Simulation summary

| Formula | Space group | System | Method | Remark | Elastic modulus C44 [GPa] | ν (Hill average) | Longitudinal wave velocity of the polycrystalline aggregate [km s⁻¹] | Transverse sound velocity vt of the polycrystalline aggregate [km s⁻¹] | Debye temperature (elastic) [K] |
|---|---|---|---|---|---|---|---|---|---|
| Al2Ir2FeMnZr2 | P-4m2 | - | PET-OMat-S (machine-learned potential) | - | 82.89 | 0.290 | 5.303 | 2.883 | 387.5 |
| InSc2Te | P6_3/mmc | at the lattice parameters of Sc2InSe | PET-OMat-S (machine-learned potential) | - | 60.87 | 0.378 | 4.407 | 1.949 | 230.8 |
| TcBa2Se4 | I4/mmm | - | SevenNet-l3i5 (machine-learned potential) | doubtful: it relaxed to a cell whose proportions differ from the given one's by over 8% | 6.25 | 0.358 | 3.133 | 1.474 | 159.9 |
| CrNi5P | P4/mmm | - | MACE-MPA-0 (machine-learned potential) | - | 94.35 | 0.307 | 6.243 | 3.292 | 484.5 |